DFT results

formula, space group, system, theory, calculated band gap [eV], expt.
Ce3Ga3Ge2O10S3, P-62c, on the r2SCAN structure, r²SCANh, 2.40, -
CsBa2SnS4Cl, P21/c, on the r2SCAN+rVV10 structure, DD-r²SCANH with spin-orbit coupling, 4.67, "CsBa2SnS4Cl (α, monoclinic): band gap = 2.6 eV"